Calculated properties

MACE-MPA-0 (machine-learned potential) gives ZnRuGa (Cmcm, no. 63) (remark: without LO-TO splitting) a top optical phonon of 196 cm⁻¹.
AK13 gives SbAsV₂O₈ (P2, no. 3) a calculated smallest direct gap of 2.531 eV.
HSE06 gives FeInAl₂ (I4/mmm, no. 139) (remark: doubtful) a lowest optical phonon at the zone centre (negative if imaginary) of 107.7 cm⁻¹.
vdW-DF3-opt1 predicts that BaBi₂Te₄ (R3̄m, no. 166) has a mean electron mass of 0.14 electron masses.
optPBE-vdW predicts that RuPtO₄ (Cmmm, no. 65) (at 4 GPa) has a lowest optical phonon at the zone centre (negative if imaginary) of -59.66 cm⁻¹.
MS-PBEl gives PdCuSbO (P4/nmm, no. 129) a density of states within about 0.2 eV of the Fermi level of 0.548 states/eV per atom.
HSE06 gives NiCo₂Al₃ (P4/mmm, no. 123) an energy of formation of -0.52 eV per atom.
CAM-B3LYP+SOC predicts that ordered Cd₀.₅Hg₀.₂₅Zn₀.₂₅S₀.₇₅Se₀.₂₅ (Pm, no. 6) has a calculated band gap of 4.00 eV.